Computed values

We ran HISS on N_O in low-density a-InGaZnO₄ (5.53 g/cm³) (remark: a learned potential made the glass; not checked against measurements, and a related check on crystals missed) and found that its site-to-site variation (standard deviation) of the +1/-1 defect level is 0.33 eV and its standard deviation σ of the site-resolved (+1/-1) charge-state transition levels referenced to the valence-band maximum is 0.38 eV.